Computed values

* low-density amorphous InGaZnO₄ (5.24 g/cm³), Ga atom (bonded to 4 O; 3.15 Å from the defect) at an O vacancy (charge +2; the missing O was bonded to 1 In and 2 Zn; nearest metals Zn at 2.2 Å, In at 2.4 Å, Zn at 3.0 Å, Ga at 3.1 Å and Ga at 3.2 Å): r2SCAN (remark: not checked against measurements; a learned potential made the glass; without the cell's charged background, about 0.2 eV higher per unit of positive charge; with the core hole its sign may differ) initial-state ΔBE(Ga 1s) vs. the Ga mean in the defect-free film 0.14 eV, Ga 1s binding energy shift without final-state effects, relative to the same atom in the absence of the defect 0.49 eV
* methyl-functionalized amorphous SiO₂ (model of SiOCH) with 2.8 Si-CH₃/nm² and 1.4 OH/nm², reaction O-H* + AlMe2(OiPr) → O-AlMe2* + iPrOH (AlMe2(OiPr) = isopropoxodimethylaluminium), 1.45 nm² cell: r2SCAN+rVV10 (remark: one patch of a glass that a learned potential made; the slab may have a lower form) r(Al–O) for the bond formed, product structure 1.71 angstrom
* surface reaction CH₂CCHCH_ads → CHCHCCH_ads + H_ads on single-crystal Ru(10-15): RPBE//rev-vdW-DF2 forward activation barrier from the adsorbed reactant 0.60 eV